Within r²SCAN, V₁₆Si₇CO₅₆ (space group R3̄, #148) is found to have a density of 3.01 g/cm³, an energy above competing phases of 150 meV/atom and a cohesive energy of 5.85 eV/atom.

Within r2SCAN+rVV10, strontium vanadate fluorapatite (Sr₅V₃O₁₂F) is found to have a net magnetic moment of 0.0 μB per atom.